Calculated properties

At the ωB97M-V/SMD//B3LYP-D4 level, the aqueous cleavage of the Si-O bond of Si(OH)3-OB(OH)3⁻ (a cluster model of borosilicate glass) by water (helped by H3PO4) (1 M etchant, 3 more waters treated explicitly, associative channel) (remark: this method missed its lab check; the change with temperature is unreliable) shows a Gibbs energy barrier at 80 °C (largest rise from the reactants or any minimum reached first) of 75.9 kJ/mol, a log10 of the Eyring rate per bond in s⁻¹ (80 °C, 1 mol/L of etchant) of 1.6, a Gibbs energy barrier at 160 °C (largest rise from the reactants or any minimum reached first) of 89.4 kJ/mol and a log10 of the Eyring rate per bond in s⁻¹ (160 °C, 1 mol/L of etchant) of 2.2.

At the HSE06 on r2SCAN geometries level, an O atom (neighbours Zn at 1.97 Å (which has 4 O), In at 2.17 Å (6 O), Zn at 2.22 Å (5 O), In at 2.26 Å (6 O); 2.48 Å from the defect) with the most spin in its sphere at interstitial H (charge 0; as H on metal; nearest metals Zn at 1.7 Å, Zn at 1.8 Å, Ga at 2.9 Å, Zn at 3.4 Å and Zn at 3.5 Å) in a-InGaZnO4 obtained at a quenching rate of 3 K ps⁻¹ (remark: a learned potential made the glass; this form is never the stable one in HSE06) shows an isotropic ¹⁷O hyperfine coupling of -28.0 MHz, a principal ¹⁷O hyperfine value (smallest in size) of 12.0 MHz, a principal ¹⁷O hyperfine value (middle in size) of 13.0 MHz and a principal ¹⁷O hyperfine value (largest in size) of -111 MHz.

According to PBE0-D3(BJ)//ωB97X-D3(BJ), dissociative electron capture by gaseous SO(OH)2 to give SO2(OH) + H⁻ (parent molecule: sulfurous acid) (remark: not checked against measurements) has a thermochemical threshold energy at 0 K of 2.96 eV.

At the HSE06 on r2SCAN+rVV10 geometries level, a polar o-phase (Pca21) HfO2 (001) film with 6 layers of metal ions and vacuum on both sides (polar axis c, with 2 × (O added as a peroxide) on each face per 26 Å² cell, faces named by its polarization as cut) (remark: not checked against measurements; the film left that phase as it relaxed, and what it became depends on the search; the k-mesh can miss a band edge) shows an ionisation energy (polarization's positive face) of 8.59 eV, an ionisation energy (polarization's negative face) of 8.59 eV, an electron affinity (polarization's positive face) of 3.91 eV, an electron affinity (polarization's negative face) of 3.90 eV and a computed band gap (counting any surface states) of 4.7 eV.

According to HSE06-D3(BJ)//r2SCAN+rVV10, the reaction O-H* + EtI → O-C2H5* + HI (EtI = iodoethane) on methylated amorphous SiO2 (a model of SiOCH), with 2.8 Si-CH3 and 1.4 OH per nm² (1.45 nm² cell) (remark: r2SCAN+rVV10 missed its lab check on barriers; one patch of a glass that a learned potential made; the slab may have a lower form) has an activation barrier (from the adsorbed state) of 2.35 eV and a transition-state energy (relative to the separated reactants) of 1.65 eV.

At the HSE06 level, substitutional N at the O site in a-InGaZnO with In:Ga:Zn = 1:4:1 (site: O, original bonds: O–Ga 1.80 Å, O–Ga 1.81 Å, O–Ga 2.03 Å) (remark: a learned potential made the glass; not checked against measurements, and a related check on crystals missed; a single hole may be bound too weakly; one site in one model; includes a lasting rearrangement of the glass) shows an effective correlation energy U of 0.08 eV.

At the r2SCAN-D4//PBE0-D3(BJ) level, the gas-phase reaction GaMe2(hmds) → GaMe2 + hmds (hmds: bis(trimethylsilyl)amido) (remark: not checked against measurements) shows a bond dissociation enthalpy at 298 K of 378.0 kJ/mol.

At the CCSD(T)//ωB97X-D3(BJ) level, dissociative electron capture by gaseous C2H3 to give CH2C + H⁻ (parent molecule: vinyl radical) (remark: not checked against measurements) shows a thermochemical threshold energy at 0 K of 2.62 eV.

According to r2SCAN+rVV10, the etch reaction PbF2(s) + 2 Hhfac(g) → Pb(hfac)2(g) + 2 HF(g) of bulk crystalline PbF2 (Fm-3m) has an overall reaction energy per atom removed of 1.75 eV.

According to HSE06 on r2SCAN geometries, B-doped Si (Fd-3m, 7.7×10²⁰ cm⁻³, 1.56 at.% substitutional B) (periodically repeated neutral dopants, lattice constants fixed at the undoped r2SCAN values, no SOC) (remark: this method missed its lab check) has an optical effective mass (undoped host with as many holes in rigid bands) of 0.370 m_e and a unscreened plasma energy (undoped host with as many holes in rigid bands) of 1.70 eV.

According to r2SCAN+rVV10, vacancy-compensated Zn-doped Hf0.5Zr0.5O2 (monoclinic, P21/c) with 3.12% Zn on cation sites and 1.56% vacancies on O sites (film constrained in plane to the (001) net of the polar phase, biaxially strained by +2%, own lowest-energy orientation, alloy modeled by one Zr16Hf15ZnO63 SQS) has a density of 7.773 g/cm³ and an effective polar phonon frequency of 346 cm-1.

At the r2SCAN ΔSCF on r2SCAN+rVV10 geometries level, a B atom (in BCl2; bonded to 2 Cl, and to N of the surface) of the adsorbed product of the step N-H* + BCl3 → N-BCl2* + HCl on (0001)-oriented β-Si3N4 with surface concentrations of 6.0 × 10¹⁴ NH2/cm² and 6.0 × 10¹⁴ NH/cm² (areal coverage of 0.67 per square nanometer) (remark: its lab check passed, but had no case like this; the product may have lower forms; less sure, as electrons probably drifted into a level that the hole pulls down) shows a core-level B 1s binding energy (from the vacuum level of the adsorbate-free surface, calibrated to one measured line) of 196.22 eV.

According to r2SCAN-D4//ωB97X-D3(BJ), the gas-phase ion-pair formation e⁻ + InMe3(NCMe) → InMe2(NCMe)⁺ + CH3⁻ + e⁻ (NCMe: acetonitrile) (remark: not checked against measurements) has a thermochemical threshold energy at 0 K of 7.49 eV.

At the GGA-PBEsol level, Te_Si in diamond cubic silicon (defect charge +1, spin magnetic moment 1 μB) (remark: from a small supercell, whose images affect the defect strongly) shows a distance from Te to Si (the 3 nearest Si) of 2.64 Å and a distance from Te to Si (the 4th nearest Si) of 2.65 Å.

At the r2SCAN + Landauer transport level, the (-1 5 -4)/(-1 2 -1) asymmetric tilt grain boundary with a 19.1° misorientation about [111] in fcc Cu (remark: this method missed its lab check; a lower structure may exist; may depend on the cell's size; may not be converged) shows a specific resistance of 0.147 fΩ m², a mean electron reflection probability (incident from the (-1 5 -4) grain) of 15.7 %, a mean electron reflection probability (incident from the (-1 2 -1) grain) of 13.2 % and a Landauer conductance per area of 0.9808 ×10¹⁵ S/m².

According to a mean-field microkinetic model on optB88-vdW//rev-vdW-DF2 (worse than guessing on published processes), thermal ALD of Ir on Ir(111) from Ir(acac)3, then O2, then H2 (doses: 10 Pa for 2 s then 100 Pa for 10 s then 100 Pa for 10 s, with 5 s purges, acac: acetylacetonate) (remark: this model missed its lab check; the model has no sink for the precursor's carbon, so any that stays limits growth; no sign that the precursor is stable; near this end, the outcome rests on a by-product's vapour pressure, which is very unsure) has a highest temperature of the ALD window (scanned from 50 to 400 °C) of 350 °C.

According to harmonic transition-state theory on rev-vdW-DF2, the reaction CH3C(C)CH2* → CH3C(C)CH* + H* on Al/Ni-terminated NiAl(110) (remark: this method missed its lab check on barriers) has a log10 of the forward rate constant in s⁻¹ (200 °C) of 3.0, a log10 of the forward rate constant in s⁻¹ (300 °C) of 4.7, a log10 of the forward rate constant in s⁻¹ (400 °C) of 6.0 and a log10 of the backward rate constant in s⁻¹ (300 °C, per site at unit coverages) of 5.3.

At the r2SCAN-D4//ωB97X-D3(BJ) level, the fragmentation of an isolated W(CO)2(NH3) molecule into W(CO)(NH3)⁻ and CO upon electron attachment (remark: not checked against measurements) shows a thermochemical threshold energy at 0 K of 1.95 eV.

At the r²SCAN level, oxygen interstitial (O_i) in amorphous In-Ga oxide with In:Ga = 1:1 (averaged over sites) (remark: a learned potential made the glass; not checked against measurements, and a related check on crystals missed; the RPA puts such levels lower in energy) shows a transition level below conduction band (0/-2) of 0.82 eV.

At the HSE06 level, N_O in amorphous In-Ga oxide (In:Ga = 3:1) (fourfold O site in the pristine host with Ga at 1.97 Å and In at 2.12, 2.19 and 2.32 Å, EF = EC, ½N2 and ½O2 as references) (remark: a learned potential made the glass; not checked against measurements, and a related check on crystals missed; a single hole may be bound too weakly; one site in one model) shows a formation energy (charge 0) of 4.92 eV.

At the ωB97M-V/SMD//B3LYP-D4 with no outer waters level, aqueous [In(C2HO4)(H2O)6]²⁺ (pentagonal bipyramidal, singlet, ligand bound by 1 carboxyl O, protonated at carboxyl O; ligand, in any protonation state: oxalate) shows a HOMO energy of -10.763 eV, a LUMO energy (may be a diffuse state) of -0.055 eV, a continuum solvation energy of -1026.7 kJ/mol and a dipole moment (about the center of mass) of 23.82 D.

According to ωB97M-V//ωB97X-D3(BJ), the gas-phase dissociative ionization e⁻ + Mo(PhEt)(CO) → Mo(PhEt) + CO⁺ + 2 e⁻ (PhEt: ethylbenzene) (remark: not checked against measurements) has a thermochemical threshold energy at 0 K of 16.06 eV.

At the RPBE level, the Si vacancy on Hf/Si-terminated CuAl2-type Hf2Si(101) (ideal cut, lowest-energy termination) (remark: not checked against measurements; this ideal face wouldn't be stable in equilibrium) shows an effective formation energy (against the bulk, stoichiometric crystal at 300 °C) of 1.44 eV.

At the r2SCAN+rVV10 level, ruthenium cluster (n = 4) on a graphene support (most stable flat-lying geometry) shows a shortest Ru-Ru distance within the cluster of 2.25 Å, a shortest distance to a surface C atom of 2.17 Å, a net Bader charge on the cluster of 0.80 e, a net Hirshfeld spin moment on the cluster of 0.0 μB and an adhesion energy against the free cluster frozen in this shape (positive if bound) of 1.70 eV.

At the RPBE ΔSCF on r2SCAN+rVV10 geometries level, a surface Rh atom (bonded to 2 H and 9 Rh; 0.1 Å above the adsorbate-free surface's top heavy atom; one of 2 alike) beside reacted Si2H6 (split into H2Si2 (on Rh) and 4 × H (on Rh)) on bare Rh(111) slab (areal coverage of 1.01 per square nanometer) (remark: its lab check passed, but had no case like this; other products may be lower) shows a core-level Rh 3d5/2 binding energy (from the Fermi level, calibrated to one measured line) of 306.84 eV and a core-level Rh 3d5/2 binding-energy shift (relative to the substrate's own line) of -0.38 eV.

According to DD-RSH-CAM, Zn_i in HfZrO4 (HZO) (Cmmm, no. 65) (remark: a lower state may be missing; a less sure level; a charge may not be stable; this method missed its lab check on levels) has a zero phonon line (hole capture at charge +1) of 5.81 eV, a relaxation energy (hole capture at charge +1) of 1.13 eV, a mean phonon energy (hole capture at charge +1) of 76 meV, a lower bound on the Huang Rhys factor (hole capture at charge +1) of 14.7, a classical barrier to nonradiative capture (hole capture at charge +1) of 4.88 eV and an emission peak if radiative (hole capture at charge +1) of 4.69 eV.

At the LDA level, ZrO2 in the tetragonal P42/nmc structure with Zn replacing 9.38% of the cations, charge-balanced by vacancies on 4.69% of the O sites (stress-free, Zr29Zn3O61 SQS supercell, one configuration) (remark: the same calculation in r2SCAN+rVV10 missed its lab check; the tetragonal cell is distorted, and is tetragonal only on average) shows a mean static permittivity (at fixed strain) of 27.8, a lowest principal static permittivity (at fixed strain) of 25.4, a middle principal static permittivity (at fixed strain) of 27.6 and a highest principal static permittivity (at fixed strain) of 30.3.

At the r2SCAN+rVV10 level, a surface O atom (bonded to H and 2 Ga, and to Hf of the adsorbate; donating an H bond to O; 1.8 Å below the adsorbate-free surface's top heavy atom) beside the adsorbed product of the step O-H* + Hf(NMe2)4 → O-Hf(NMe2)3* + HNMe2 on hydroxylated β-Ga2O3(010), with 5.8 terminal OH and 5.8 bridging OH per nm² (coverage 0.73 per nm²) (remark: the product may have lower forms) shows a bond length O-H of 0.99 Å, a shortest bond length O-Ga of 1.91 Å, a longest bond length O-Ga of 1.96 Å, a bond length O-Hf (to the adsorbate) of 2.62 Å and a hydrogen-bond length from H to its acceptor (donated to O) of 1.69 Å.

According to GGA-PBEsol, a pseudomorphic Nb overlayer on W(110) at 1 ML coverage (remark: the added element's arrangement is assumed) has a work function of 4.6 eV.

According to r2SCAN ΔSCF on HSE06 geometries, an O atom (bonded to 2 Si at 1.62 to 1.69 Å with an angle of 120°; 3.3 Å from the defect's centre; 0.5 Å into the Si from the interface) at a Si dangling bond (backed by three Si, a model of the Pb1 centre) (charge +1; 1.4 Å into the Si from the interface) in a stack of SiO2 on Si(001) under 1.5% biaxial tension (remark: atoms' shifts narrowly missed their lab check; one small model of the interface; includes this model's interface dipole) has a core-level O 1s binding-energy shift (relative to the mean line inside the amorphous SiO2 without the defect) of -1.17 eV.

At the harmonic transition-state theory on r2SCAN+rVV10//rev-vdW-DF2 level, the reaction RuCp2* → Ru(cyclo[CCHCHCHCH])(Cp)* + H* on Ru(0001) precovered with 3.8 NH per nm² (lateral cell area: 1.59 nm²) (remark: the same calculation in rev-vdW-DF2 missed its lab check on clean surfaces' barriers; may be too fast, as any rise to the separated fragments isn't counted) shows a log10 of the forward rate constant in s⁻¹ (200 °C) of 11.2, a log10 of the forward rate constant in s⁻¹ (300 °C) of 11.5 and a log10 of the forward rate constant in s⁻¹ (400 °C) of 11.7.

At the PBE0-D3(BJ)//ωB97X-D3(BJ) level, the gas-phase dissociative electron attachment e⁻ + HfCp2Me2 → HfCpMe2 + Cp⁻ (remark: not checked against measurements) shows a thermochemical threshold energy at 0 K of 2.63 eV.